Simulation summary

We ran PW6B95-D3(BJ)//ωB97X-D3(BJ) on the gas-phase abstraction Ni(dmap)2 + OH → Ni(CH3N(CH3)CH2CH(CH2)O)(dmap) + H2O (dmap: 1-dimethylamino-2-propoxide) (remark: the same calculation in ωB97M-V missed its lab check on activation energies) and found that its activation enthalpy at 298 K (from separated reactants, doublet path) is -27.2 kJ/mol.
When Li on Al's site next to interstitial H in wurtzite AlN [P63mc] (charge 0, Cs but nearly C3v symmetry, local vibrational mode: the only one, mainly a stretch of N-H) is calculated with r²SCAN (remark: the neighbours' giving way would lower it by roughly 1%), the anharmonic fundamental wavenumber (along this mode alone) is 3416 cm-1, the anharmonic first-overtone wavenumber is 6722 cm-1, the anharmonic fundamental wavenumber (with D in place of H) is 2509 cm-1, the anharmonic H/D wavenumber ratio is 1.362 and the anharmonic change of the wavenumber (from the harmonic one) is -3.3 %.
When HfCl4 adsorbed on a full inhibitor layer of acetic acid (bound by AcOH → C2H3O2* + ½ H2; 5.6 per nm²) on pristine TiN(100) (1.78 nm² supercell) is calculated with rev-vdW-DF2//r2SCAN+rVV10 (remark: not checked against measurements), the molecular adsorption energy (negative if bound) is -0.28 eV.
We ran HSE on an O vacancy with added Cl near the interface of amorphous Al2O3 on amorphous In3GaZn2O8 (0.4 Å into the amorphous In3GaZn2O8 from interface 1) (remark: one site in one model; shallow levels aren't counted) and found that its stable charge across the gap of amorphous In3GaZn2O8 is 1 e.
We ran transition-state theory on rev-vdW-DF2//r2SCAN+rVV10 on (cyclopentadienyl)tris(dimethylamido)hafnium adsorbed on a full inhibitor layer of 1,3-dimethylimidazol-2-ylidene (bound by IMe → C5H7N2* + ½ H2; 3.4 per nm²), less one molecule per cell, on Cu(111) (clean surface) (1.48 nm² supercell) (remark: not checked against measurements; with estimated vibrations) and found that its Arrhenius activation energy of molecular desorption (250 °C) is 0.65 eV, its log10 of the rate constant of molecular desorption in s⁻¹ (150 °C) is 11.3 and its log10 of the rate constant of molecular desorption in s⁻¹ (250 °C) is 12.8.
When the gas-phase reaction between TiCl<sub>4</sub> and SiH<sub>3</sub> yielding TiCl<sub>3</sub> and SiH<sub>3</sub>Cl by abstraction is calculated with PBE0-D3(BJ)//ωB97X-D3(BJ) (remark: the same calculation in ωB97M-V missed its lab check on transition metals' reaction enthalpies), the reaction enthalpy at 298 K is -82.1 kJ/mol.
When the reaction SiI3OC(CH3)(CHC(CH3)(O))* → acac* + SiI3* on Si-terminated MnP-type RhSi(011) (axes b < a < c) (acac: acetylacetonate) is calculated with harmonic transition-state theory on optB88-vdW//rev-vdW-DF2 (remark: the same calculation in rev-vdW-DF2 missed its lab check on barriers; a lower, chelated state may have been missed; only an estimate, as no saddle converged; a reactant or product has no intact minimum; further bonds break past the saddle), the log10 of the forward rate constant in s⁻¹ (200 °C) is 6.6, the log10 of the forward rate constant in s⁻¹ (300 °C) is 7.6 and the log10 of the forward rate constant in s⁻¹ (400 °C) is 8.3.
We ran DD-PBE0 on H interstitial in 2:2:1 (In:Ga:Zn) amorphous In-Ga-Zn oxide (structure 5, 168 atoms per cell, E<sub>F</sub> = E<sub>C</sub>, μ = ½E(H<sub>2</sub>)) (remark: a learned potential made the glass; not checked against measurements; includes a lasting rearrangement of the glass) and found that its formation energy at the most stable site (charge -1, as a hydroxyl beside two trapped electrons) is 0.00 eV.
We ran HSE06 ΔSCF on r2SCAN+rVV10 geometries on a C atom (bonded to 3 H and C; one of 2 alike) of intact adsorbed acetone on clean Si(100)-p(2×2) surface with asymmetric dimers (0.85 nm⁻² coverage) and found that its core-level C 1s binding energy (from the vacuum level of the adsorbate-free surface, calibrated to one measured line) is 289.44 eV.
When an isolated neutral K–As atom pair (most stable electronic state found, E = 0 for the dissociated atoms) is calculated with scalar-relativistic PBE0 (remark: not checked against measurements), the interaction energy (1.1 Å apart) is 74.41 eV, the interaction energy (1.2 Å apart) is 49.16 eV, the interaction energy (1.3 Å apart) is 32.60 eV, the interaction energy (1.4 Å apart) is 21.80 eV, the interaction energy (1.5 Å apart) is 14.74 eV and the interaction energy (1.6 Å apart) is 10.09 eV.
When the reaction SiClI* → SiCl* + I* on Si-terminated TaSi2(10-12) is calculated with harmonic transition-state theory on optB88-vdW//rev-vdW-DF2 (remark: the same calculation in rev-vdW-DF2 missed its lab check on barriers), the log10 of the forward rate constant in s⁻¹ (200 °C) is 12.2, the log10 of the forward rate constant in s⁻¹ (300 °C) is 12.3 and the log10 of the forward rate constant in s⁻¹ (400 °C) is 12.4.
We ran rev-vdW-DF2 on solid Zn(C7H9N)2(C5H9OS)2 (C7H9N has SMILES Cc1cncc(C)c1, C5H9OS has SMILES CC(C)(C)C(=O)[S-]) (molecular crystal, space group P-1, 2 formula units per primitive cell, an ordered model of a disordered crystal) and found that its mean Zn-S bond length is 2.305 Å, its mean Zn-N bond length is 2.073 Å, its shortest intermolecular O-H contact is 2.28 Å, its shortest intermolecular C-H contact is 2.65 Å and its shortest intermolecular S-H contact is 2.80 Å.
We ran r²SCAN on silicon dangling bond with two N neighbors and one O neighbor, near the interface between Si(001) and Si<sub>4</sub>O<sub>5</sub>N<sub>2</sub> (1.9 Å into the amorphous Si4O5N2 from interface 1, total charge 0, reaction: Si-H + HF → Si-F + H2) (remark: one path at one site in one model; not checked against measurements) and found that its energy of the initial state relative to the neutral passivated site alone and HF in the gas is -0.36 eV, its energy of the transition state relative to the neutral passivated site alone and HF in the gas is 1.26 eV, its energy of the final state relative to the neutral passivated site alone and HF in the gas is -1.42 eV and its reaction energy from separated reactants to separated products is -1.39 eV.
When gaseous SiF3(StBu) (name: (tert-butanethiolato)trifluorosilane) is calculated with ωB97M-V//ωB97X-D3(BJ), the change in the cation's energy on relaxing from the neutral's geometry is -0.39 eV.
We ran PBEsol+SOC + Landauer transport on the asymmetric 27.8° grain boundary (2 -8 7)/(-10 4 1) (Σ13) in fluorite AuAl2 (remark: the same calculation in r2SCAN missed its lab check on pure metals' clean boundaries; may depend on the cell's size; may not be converged) and found that its specific resistance is 1.16 fΩ m², its mean electron reflection probability (incident from the (2 -8 7) grain) is 44.0 %, its mean electron reflection probability (incident from the (-10 4 1) grain) is 43.4 % and its Landauer conductance per area is 0.3755 ×10¹⁵ S/m².
We ran r2SCAN on HSE06 geometries on the complex formed by P on the Si site and Ge on the Si site in α-quartz SiO<sub>2</sub> (charge 0, spin 1/2, about C1 symmetry, nucleus: P with 4 O at 1.49 to 1.55 Å, part of the defect, 3.17 Å from the atom with the most spin) (remark: this charge is never the stable one) and found that its net spin on the atom (in its Voronoi cell) is 0.009 electrons.
When the reaction hexyne → C6H9* + H* (by C-H scission; hexyne = 3-hexyne) on clean C54-TiSi<sub>2</sub>(001) (1.57 nm² supercell) is calculated with r2SCAN+rVV10 (remark: not checked against measurements; the slab has a lower form), the reaction energy (from the separated reactants to the adsorbed products) is -2.68 eV.
When Bi on the Al site in corundum (Al<sub>2</sub>O<sub>3</sub>) (lowest-energy structure taken separately for each charge) is calculated with DD-r2SCAN (remark: the supercell may bias an open shell's anisotropy; not checked against measurements), the slope of the formation energy with tensile biaxial strain in the (001) plane (charge +1, Fermi level at the valence band top) is -387 meV/% and the slope of the formation energy with tensile strain under uniaxial stress along [100] (charge +1, Fermi level at the valence band top) is -136 meV/%.
When the gas-phase dissociative ionization e⁻ + nPrOH → CH3CH2CH2O⁺ (rearranged) + H + 2 e⁻ (parent molecule: 1-propanol) is calculated with ωB97M-V//ωB97X-D3(BJ), the thermochemical threshold energy at 0 K is 10.43 eV.
We ran rev-vdW-DF2 on AlBr<sub>2</sub>I adsorbate on Al<sub>3</sub>Ta(110), Al-terminated and found that its zero-point energy change on adsorption is 0.01 eV, its net Bader charge on the adsorbate is -0.97 e, its work function change on adsorption (one adsorbate per 1.4 nm²) is 0.33 eV and its highest harmonic wavenumber of the adsorbate is 304 cm-1.
When Ni at a substitutional site in Au is calculated with r²SCAN (remark: the same calculation in PBEsol missed its lab check), the isotropic principal value of the elastic dipole (positive if it expands the crystal) is -6.1 eV.
We ran transition-state theory on optB88-vdW//r2SCAN+rVV10 on the reaction butanal → C4H7O* + H* (by C-H scission) on a-WO<sub>3</sub> with 4.1 OH/nm² (W native oxide model) (surface cell area 1.46 nm², p = 10 Pa) (remark: r2SCAN+rVV10 missed its lab check on sticking probabilities; a higher saddle may lie on the way; an unconfirmed saddle; its electronic state is in doubt; one patch of a glass that a learned potential made; the product can fall back, so it assumes a further step that takes 1 s; with estimated vibrations) and found that its log10 of the net rate per site in s⁻¹, ignoring competing reactions (150 °C) is -16.6, its log10 of the net rate per site in s⁻¹, ignoring competing reactions (250 °C) is -14.0, its log10 of the net rate per site in s⁻¹, ignoring competing reactions (350 °C) is -13.9 and its log10 of the net rate per site in s⁻¹, ignoring competing reactions (450 °C) is -13.9.
When P-3m1 Pt2Al3(01-12) with a flat, clean surface (primitive surface cell) is calculated with r²SCAN (remark: not checked against measurements), the fraction of electrons reflected into another band is 0.44.
We ran ωB97X-D3(BJ) on gaseous Ta(NtBu)(NMe2)2⁺ (singlet, cation of: (tert-butylimido)bis(dimethylamido)tantalum) and found that its shortest Ta-N distance (center to ligand) is 1.734 Å, its longest Ta-N distance (center to ligand) is 1.950 Å, its smallest N-Ta-N angle is 104 degrees and its largest N-Ta-N angle is 113 degrees.